Simulation summary

1. Cr diffusion along the (10-12)[1-210] symmetric tilt grain boundary in hcp Ru: DFT (PBEsol) (remark: the same calculation in r2SCAN missed its lab check; may depend on the cell's width) Cr interstitial(cy) migration barrier along [10-1-1] 2.86 eV